DFT results

We ran HSE on cubic O6 Rb2 Te1 W1 (space group P213, #198) and found that its theoretical band gap is 4.80 eV. When tetragonal Er2 Mo2 O7 (space group I41/a, #88) is calculated with r2SCAN+U (remark: 4f levels left out), the theoretical band gap is 0.89 eV. We ran HSE on cubic Al4 B1 Cu1 Se8 (space group F-43m, #216) and found that its theoretical band gap is 0.10 eV. When orthorhombic Bi2 Cs1 Pb1 Rb1 Sn1 (space group P212121, #19) is calculated with HSE, the theoretical band gap is 1.31 eV.